Simulation summary

crystal  symmetry  system  theory  density of states within about 0.2 eV of the Fermi energy [states/eV per atom]
SrLa2Ag  #99  -  r²SCAN+D3(BJ)-ATM+SOC  1.221
(110) YAlSi surface  #109  4.3 Å thick film  LDA  0.384